Calculations on an O atom (bonded to 2 Ga and 1 Zn; 3.45 Å from the defect) at an O vacancy holding two H (charge +2; as one H on metal and a hydroxyl; the missing O was bonded to 1 Ga and 2 Zn; nearest metals Ga at 1.8 Å, Zn at 2.5 Å, Zn at 2.8 Å, In at 3.1 Å and Ga at 3.7 Å) in a-InGaZnO<sub>4</sub> at a low density of 4.75 g/cm³ with DFT-r2SCAN (remark: not checked against measurements; a learned potential made the glass; without the cell's charged background, about 0.2 eV higher per unit of positive charge; with the core hole its sign may differ) yield an initial-state O 1s core-level shift (CLS) from the mean O binding energy in the defect-free film of 0.11 eV and an initial-state O 1s core-level binding energy shift relative to the same atom in the defect-free structure of 0.10 eV. Calculations on the etch step (*O)2SiF2 + CF2(g) → (*O)SiF2-CF2-*O (CF2 inserting into the Si-O back bond; once the site has reacted with 1 HF) on amorphous SiO2 with 4.1 OH per nm² (at a site with one Si that starts bonded to F at 1.57, F at 1.58, O at 1.59 and O at 1.61 Å, whose 1.61 Å bond breaks, 1.45 nm² cell) with HSE06-D3(BJ)//r2SCAN+rVV10 with a CCSD(T) cluster correction (remark: r2SCAN+rVV10 missed its lab check on barriers; one patch of a glass that a learned potential made; one site of one small amorphous model; the surface is metastable, as it has a lower form) yield a reaction barrier measured from the adsorbed initial state of 0.97 eV, a relative TS energy (separated reactants = 0) of 0.62 eV and a reverse barrier of 1.25 eV.